DFT results

Calculations on gaseous i-Si4H10⁻ (doublet, anion of: isotetrasilane) with ωB97X-D3(BJ) yield a largest Si-Si-Si angle (at the central atom) of 152 degrees.

With ωB97X-D3(BJ), we obtain for gaseous i-Si4H10⁺ (doublet, cation of: isotetrasilane) a largest Si-Si-Si angle (at the central atom) of 118 degrees.